Computed values

Compound; Space group; Case; Theory; Remark; Result
HCHO* → HCO* + H* on Ir(111) precovered with 1.9 hfac nm⁻²; -; 1.61 nm² cell, hfac: hexafluoroacetylacetonate; harmonic transition-state theory on rev-vdW-DF2; "this method missed its lab check on clean surfaces' barriers; the saddle is mainly another motion than the bond's breaking"; "log10(k_f/s⁻¹) at 200 °C 10.8; log10(k_f/s⁻¹) at 300 °C 11.2; log10(k_f/s⁻¹) at 400 °C 11.5; log10 of the site-normalized backward rate constant in s⁻¹ at unit coverages, 300 °C 5.0"
fluorinated α-Al2O3(0001), with 15.3 bridging F per nm²; -; "surface Al atom (bonded to 2 F and 3 O, and to C of the adsorbate; 0.8 Å below the adsorbate-free surface's top heavy atom) beside reacted CH2 (turned into CH2F (with F from the slab, on Al)), coverage 0.73 per nm²"; r²SCAN ΔSCF on r²SCAN+rVV10 geometries; "its lab check passed, but had no case like this; its calibration, in a metal, may not carry over; other products may be lower"; Al 2p3/2 BE (vs. E_vac of the adsorbate-free surface, one-point calibration to experiment) 81.25 eV
SiCl adsorbed on Ni-terminated δ-Ni2Si(100) (axes b < a < c) precovered with 9.6 SiCl per nm²; -; slab cell with a surface area of 1.05 nm²; r²SCAN+rVV10//rev-vdW-DF2; "the same calculation in rev-vdW-DF2 missed its lab check on clean surfaces; the surface itself rearranges; the layer rearranges into a higher form than its reference, and a lower one may exist; an adsorbed state may be short-lived"; "formation energy referenced to gas-phase SiH4, HCl and H2 1.17 eV; change in E_ads with respect to the pristine surface (positive = less strongly bound) 2.88 eV"
non-crystalline Na2Si2O5; -; one H2O molecule, solute at rest in its lowest-energy site in one amorphous cell, centred 0.79 Å from the nearest atom of the solute-free host, minimum solute–host separation r(H–O) = 1.51 Å; r²SCAN+rVV10; "a learned potential made the glass; bonds of the glass change; for the intact gas, which may also react with the glass"; "7th highest guest harmonic frequency in the frozen-host approximation 310 1/cm; 8th highest guest harmonic frequency in the frozen-host approximation 210 1/cm; 9th highest guest harmonic frequency in the frozen-host approximation 180 1/cm"
non-crystalline Si2N2O; -; reaction Si-N + HCl → Si-Cl + H-N of one molecule with one Si-N bond, minimum encountered when sampling such bonds; r²SCAN+rVV10; "barely checked against measurements; a learned potential made the glass; probably about 0.2 eV too low, to judge by coupled cluster on molecules; the molecule may have easier ways to react; the attacked bond doesn't fully break"; ΔE‡ (relative to the separated gas molecule and glass) 0.37 eV
extra Sn atom in organosilicate glass (SiCOH) with one methyl group to three Si; -; q = 0, cell-to-cell mean; HSE06 on r²SCAN geometries; "not checked against measurements; the glass is a bond-switching model; an electronic state is unsure"; barrier to diffuse 10 Å from its lowest-energy site 2.12 eV
amorphous InGaZnO_x (In/Ga/Zn molar ratio 2/3/1); -; "Ga atom (bonded to 4 O; 3.39 Å from the defect) at interstitial H (charge -1; as a hydroxyl; nearest metals Ga at 2.6 Å, Ga at 2.6 Å, Ga at 2.8 Å, Ga at 3.4 Å and Zn at 3.4 Å)"; HSE06 on r²SCAN geometries; "such values missed their lab check; a learned potential made the glass; it may ionize in a larger cell; metals trap two of the electrons, and in HSE06 such forms are almost never as stable as charge +1"; ⁷¹Ga quadrupole coupling C_Q (eQV_zz/h) 26.7 MHz
amorphous GeS2; -; reaction Ge-S + H2S → Ge-SH + H-S of one molecule with one Ge-S bond, at one 2.14 Å bond picked for a low transition state, with the attacked Ge bonded to 3 S, and the leaving S to 2 Ge at an angle of 100° to the bond, in the product; r²SCAN+rVV10; "a learned potential made the glass; the attacked bond doesn't fully break"; "distance of the departing sulfur atom from the attacked germanium atom 2.40 angstrom; separation between the Ge under attack and the incoming molecule's S 2.17 angstrom; distance between the S of the molecule and the transferred H 4.60 angstrom; distance between the leaving S and the transferred H 1.35 angstrom"
gaseous CrO2Cl; -; name: chlorodioxochromium; binary-encounter-Bethe (BEB) theory on G0W0 levels//ωB97X-D3(BJ); not checked against measurements; "total electron impact ionisation cross-section at 100 eV 9.26 Å²; total electron impact ionisation cross-section at 200 eV 7.91 Å²; total electron impact ionisation cross-section at 500 eV 4.96 Å²; total electron impact ionisation cross-section at 1000 eV 3.09 Å²"
H loss from cyclo[CH2CH2CH2CH2CH]* to the surface, giving cyclo[CH2CH2CH2CHCH]* + H*, on Hf/N-terminated HfN(100); -; -; rev-vdW-DF2; not checked against measurements; reaction energy relative to isolated adsorbed species, without coadsorbate interactions 0.19 eV
non-crystalline La2Si2O7; -; one triplet O2 molecule; r²SCAN on r²SCAN+rVV10 geometries; "not checked against measurements; a learned potential made the glass; the search can miss sites where the gas takes an electron or reacts; in some cells one of the path's saddles is unconfirmed, so the barrier may be too low, or a lower path may be missing, or the barrier is only a lower bound for its path"; "median E_a for permeation (highest transition state on the easiest route through the glass vs. the free gas, n = 5 cells) 2.09 eV; energy barrier for diffusion along the easiest path through the glass (highest point minus lowest-energy site, median of 5 supercells) 1.72 eV"
fluorinated monoclinic HfO2(-111), with 18.3 F per nm²; -; "surface F atom (bonded to Hf, and to Al of the adsorbate; 0.1 Å above the adsorbate-free surface's top heavy atom) beside intact adsorbed AlCl3, coverage 0.76 per nm²"; HSE06 ΔSCF on r²SCAN+rVV10 geometries; "its lab check passed, but had no case like this; the surface is metastable, as it has a lower form; a bond of the surface opens"; F 1s BE (vs. E_vac of the adsorbate-free surface, one-point calibration to experiment) 693.58 eV
NiSi2; Fm-3m; dissolved Ti, rich limits set by the pure elements or spontaneous vacancies, ignoring other compounds; optB86b-vdW on r²SCAN geometries; "the same calculation in r2SCAN missed its lab check; this route is in doubt"; "equilibrium activation energy Q for diffusion via Ni vacancies in the Ni-rich limit, measured from its lowest-energy site 6.32 eV; activation energy for Ni-vacancy-mediated diffusion at equilibrium under Si-rich conditions, referenced to the most stable site 3.90 eV"
Nb2N; P-31m; one O atom captured by the Nb monovacancy; r²SCAN+rVV10 on rescaled r²SCAN geometries; not checked against measurements; "common logarithm of the vacancy content per matrix atom that puts half of the O in O–vacancy complexes at 100 °C -16.7; common logarithm of the vacancy content per matrix atom that puts half of the O in O–vacancy complexes at 400 °C -9.7; common logarithm of the vacancy content per matrix atom that puts half of the O in O–vacancy complexes at 800 °C -6.4"
cluster of 3 Mn atoms on the bare TiC(100) surface; -; lowest-energy geometry found, no chemical reaction with the support; RPBE; the same calculation in r2SCAN+rVV10 missed its lab check; "E_b = [n E_adatom/slab − E_cluster/slab − (n − 1) E_slab]/n 0.66 eV; dissociation energy for loss of one atom as an isolated adatom 1.04 eV; cluster binding energy per atom with respect to atoms in vacuum (> 0 if bound) 2.19 eV"
beta-Ga2O3; -; indium replacing gallium neighboring beryllium replacing gallium, charge +1, spin 1, on the Ga site with 4 O at a mean 1.84 Å and the Ga site with 6 O at a mean 2.00 Å, about C1 symmetry, nucleus: Ga with 4 O at 1.82 to 1.93 Å, 3.2 Å from the atom with the most spin; DD-PBE0 on HSE06 geometries; -; Voronoi spin population of the atom -0.007 electrons
product complex of the gas-phase abstraction Ni(tmeda)Cl2 + O → Ni(CH3N(CH2)CH2CH2N(CH3)CH3)Cl2 + OH; -; "triplet; tmeda: tetramethylethylenediamine"; ωB97X-D3(BJ); spin-contaminated; "r_C–H (bond cleaved in the reaction) 3.75 angstrom; Mayer bond order of the C–H bond broken in the reaction 0.00; d(O–H) for the bond formed by the reaction 0.97 angstrom; oxygen-hydrogen bond order from Mayer analysis for the bond that the reaction forms 0.96"
clean Si(100)-p(2×2) with buckled dimers; -; "Si atom (in Cl2Si; bonded to 2 Cl, and to 2 Si of the surface) of the adsorbed product of the step SiCl3* → SiCl2* + Cl* (earlier: Si2Cl6 dissociates at its bond to SiCl3; SiCl3 = trichlorosilyl), at a coverage of 0.85/nm²"; PBEsol ΔSCF on r²SCAN+rVV10 geometries; "its lab check passed, but had no case like this; the product may have lower forms"; "Si 2p3/2 BE (vs. E_vac of the adsorbate-free surface, one-point calibration to experiment) 106.12 eV; E_B(Si 2p3/2) − E_B(substrate Si 2p3/2) 1.78 eV"
amorphous indium-gallium oxide (2:1 In:Ga); -; "O atom (bonded to 2 In and 2 Ga; 3.46 Å from the defect) at an O vacancy (charge +2; the missing O was bonded to 4 In; nearest metals In at 2.3 Å, In at 2.3 Å, In at 2.5 Å, In at 2.7 Å and Ga at 3.8 Å)"; HSE06 on r²SCAN geometries; "such values missed their lab check; a learned potential made the glass"; nuclear quadrupole coupling constant C_Q of ¹⁷O 3.56 MHz
(110) surface of rutile SnO2, bare before adsorption, with 4.7 H per square nanometre; -; 1.29 nm² slab cell; r²SCAN+rVV10; "a rebuilt layer, which a real surface needn't reach; electrons probably enter the slab's conduction band, so it's sensitive to the cell and method; sensitive to the slab's thickness"; "mean QTAIM (Bader) atomic charge of added H bonded to 1 O 0.59 e; mean length of the H-O bonds formed by added H with O coordination number 1 0.969 angstrom"
GaAs; -; manganese replacing gallium, charge 0, spin 2, about C3v symmetry, nucleus: Ga with 4 As at 2.45 to 2.46 Å, 4.0 Å from the atom with the most spin, mean of 3 alike; r²SCAN on HSE06 geometries; -; Voronoi spin population of the atom 0.004 electrons
adsorbate-free Pt(111) surface; -; ordered monolayer of the alkyne C10H18 (R-C≡CH → RCC* + ½ H2, R = octyl); rev-vdW-DF2; this kind of calculation missed its lab check; surface coverage that minimizes the energy per molecule (out of 3.75, 4.28 and 5) 3.75 molecules/nm²
Br segregated at the Σ5 (310)[001] symmetric tilt grain boundary in bcc Mo; -; solute coverage of one atom per 0.78 nm²; GGA-PBEsol; only its sign in r2SCAN was checked against measurements; Rice-Wang change in work of separation per solute atom, solute at its most stable site on either fracture surface (negative if embrittling) -4.56 eV
coherently strained 2 ML Ni overlayer on Ru(0001); -; -; GGA-PBEsol; the added element's arrangement is assumed; d-band centroid of outermost-layer Ni measured from the Fermi level -1.21 eV
B diffusion along the coincidence interface of Ru(0001) with Ta-terminated WC-type TaN(0001); -; 16:13 surface unit cells, twist angle 13.9°, in-plane strain in TaN of 2.2% and 2.2%; r²SCAN; "this method missed its lab check; an idealized interface"; "relative energy of substitutional B, referenced to the most stable B state there 0.97 eV; interstitial boron energy relative to the most stable boron state there 0.00 eV"
a shorted capacitor of wurtzite Al0.67Sc0.33N (0001) on Pt(111) and under Pd(111); -; 8 cation planes thick, ordered alloy with zigzag chains of the rarer cation, fcc Pt and fcc Pd strained to fit the film, abrupt single-domain model, polarized toward the top interface, at the interface that the polarization points away from; r²SCAN+rVV10; not checked against measurements; "number of contacts per unit area between film Al and electrode Pt atoms 21.7 per nm²; minimum distance between Al in the film and Pt in the electrode 3.02 angstrom; mean interfacial bond length between film Al and electrode Pt 3.05 angstrom"
R3m InGaZnO4 with 11.1% of the Ga atoms replaced by As (1.4×10²¹ cm⁻³); -; crystal with separate Ga and Zn layers, neutral dopants in a periodic supercell, undoped r2SCAN lattice parameters, C_s site symmetry, without SOC; HSE06 on r²SCAN geometries; "not checked against measurements; another form is close in energy, and other methods may prefer it; the conduction band edge is ill-defined"; "doping-induced shift of the lowest level of the split conduction band edge -1.624 eV; spectral weight of the lowest sublevel of the split CBM 34 %; ΔE of the second-lowest split CBM level (doped minus undoped) 0.551 eV; unfolding weight of the second CBM sublevel in order of increasing energy 65 %"
Ge(111), with one H on each top Ge atom; -; etch step (*Ge)SiH2(OH) + H2O(g) → *GeH + SiH2(OH)2(g) (H2O breaking the last Si-Ge back bond), 1.25 nm² cell; r²SCAN+rVV10; so low a frequency is only rough; TS imag. freq. (lower limit) 172 1/cm
amorphous gallium-zinc oxide (5:1 Ga:Zn); -; "Ga atom (bonded to 5 O; 3.71 Å from the defect) at an O vacancy (charge +2; the missing O was bonded to 3 Ga; nearest metals Ga at 1.5 Å, Ga at 2.0 Å, Ga at 2.8 Å, Ga at 3.0 Å and Ga at 3.4 Å)"; r²SCAN; "such values missed their lab check; a learned potential made the glass"; "⁷¹Ga quadrupole coupling C_Q (eQV_zz/h) 19.3 MHz; η_Q 0.55"
SiO2(101) (α-cristobalite, 4.9 single silanols/nm²); -; reaction O-H* + Ge(OMe)4 → O-Ge(OMe)3* + MeOH (first ligand exchange), A_cell = 1.63 nm²; transition-state theory on r²SCAN+rVV10; this method missed its lab check on barriers; "log10 surface reaction rate constant (s⁻¹, from the adsorbed state, 100 °C) 2.4; log10 surface reaction rate constant (s⁻¹, from the adsorbed state, 200 °C) 4.4; log10 surface reaction rate constant (s⁻¹, from the adsorbed state, 300 °C) 5.7; log10 surface reaction rate constant (s⁻¹, from the adsorbed state, 400 °C) 6.6"
thermal ALD of TiSi on Si-terminated TiSi(210) (axes b < c < a) from TiCpCl3, then SiHCl3, then H2; -; doses: 10 Pa for 2 s then 100 Pa for 10 s then 100 Pa for 10 s, with 5 s purges; a mean-field microkinetic model on RPBE//rev-vdW-DF2 (worse than guessing on published processes); "this model missed its lab check; the model has no sink for the precursor's carbon, so any that stays limits growth; some by-products' volatility is assumed; etching; that may be false, as this functional puts deposition too far uphill; etching may be this functional's error"; "net areal density of Si atoms added per cycle at 300 °C -0.31 atoms/nm²; net areal density of Ti atoms added per cycle at 300 °C -0.31 atoms/nm²"
c-BAs; -; bismuth replacing boron, total magnetization (μB): 1 for q = +1, 0 for q = 0; HISS; such values missed their lab check; "Franck–Condon shift d_FC in charge state +1, from the geometry of charge state 0 0.27 eV; Huang–Rhys factor on the q = +1 potential energy surface, starting from the q = 0 structure 27; effective mode energy in charge state +1, one-dimensional +1/0 configuration coordinate 10 meV; Franck–Condon shift d_FC in charge state 0, from the geometry of charge state +1 0.13 eV; Huang–Rhys factor on the q = 0 potential energy surface, starting from the q = +1 structure 12; effective mode energy in charge state 0, one-dimensional +1/0 configuration coordinate 11 meV"